Computed values

Crystal, Space group, Case, Method, Calculated band gap [eV]
CdZnTe2, P3m1, "(0001) biaxial strain, ε = +2%", DFT (r2SCAN), 1.19